Computed values

formula & space group & theory & remark & result \\
\hline
Ni$_{13}$Li$_{6}$Si$_{6}$O$_{32}$ & C2/m & DFT (r2SCAN) & the magnetic order is undecided & maximum atomic magnetic moment μ$_{max}$ 1.57 Bohr magnetons; magnetisation μ$_{0M}$ 0.41 T; abs(P(E$_{F}$)) 99 % \\
Ga$_{8}$Co$_{9}$Ge$_{2}$ & R$\bar{3}$m & DFT (r2SCAN) & - & bulk modulus 180 GPa \\